Formula	Space group	Functional	Result
Ba1 Cu1 S4 Te2	#121	r2SCAN	CIE 1976 lightness 64; a* (CIELAB colour) 8; b* coordinate in CIELAB colour space 5; chroma (C*_ab) 10
KBaPS4	Pnma	r2SCAN+rVV10	∂E_g/∂p -197 meV/GPa; calculated band gap volume deformation potential 3.71 eV; calculated direct band gap deformation potential ∂E_g,dir/∂ln V 3.47 eV; B 18.8 GPa
F4 Pu1 Rb1	#62	HSE06	calculated energy band gap 3.69 eV
Co1 Cs3 N6 O12	#202	r2SCAN+U	O 2p PDOS per atom integrated over occupied states 4.5; O 2p-band center vs. VBM (occupied states) -3.48 eV
Cu1 H3 O7 S1 Tb1	#62	r2SCAN	modulus of rigidity (G) 38.7 GPa; modulus of elasticity 101 GPa; Poisson's ratio 0.30; mass density 4.46 g/cm3; B 84.9 GPa; universal elastic anisotropy index 0.08
Ba2 F1 O3 Sc1	#129	HSE06	calculated energy band gap 4.99 eV
Cl8 Li2 Pb1 Pu1	#2	r2SCAN+U	magnetic polarization J 0.14 T
Ag3 In1 Zr1	#63	r2SCAN	plasma frequency 3.86 eV; √⟨v_F²⟩ 5.73 ×10⁵ m/s; electrical resistivity times electron MFP 20.7 ×10⁻¹⁶ Ω m²; smallest intraband plasma frequency 2.89 eV; largest principal value of ω_p 4.63 eV; ρ × λ (best axis) 14.8 ×10⁻¹⁶ Ω m²